First-principles data

At the r2SCAN+SOC level, neutral Pt on the Mg site (PtMg) in Pt₂MgSi₂ (space group #12) (30-atom cell) shows a density of states within about 0.4 eV of the Fermi level of 0.281 states/eV per atom.